Within DFT (r2SCAN), a Ga atom (bonded to 4 O; 2.84 Å from the defect) at an O vacancy (charge 0; the missing O was bonded to 1 In and 2 Zn; nearest metals Zn at 1.9 Å, In at 1.9 Å, Zn at 2.3 Å, Ga at 2.8 Å and Ga at 3.0 Å) in amorphous InGaZnO₄ (remark: not checked against measurements; a learned potential made the glass; with the core hole its sign may differ) is found to have an initial-state Ga 1s core-level binding energy shift relative to the Ga average in the defect-free film of 0.10 eV and an initial-state Ga 1s core-level binding energy shift relative to the same atom in the defect-free structure of 0.09 eV.